Simulation summary

PBE0 run on trigonal Pb2MgS2Se (No. 164), (0001) plane strained biaxially by +1% finished: calculated E_gap = 1.5 eV
PBEsol run on tetragonal hafnia, (001) plane strained biaxially by +2% finished: elastic strain energy = 15.48 meV atom⁻¹, ⟨σ_∥⟩ (tension positive) = 11.56 GPa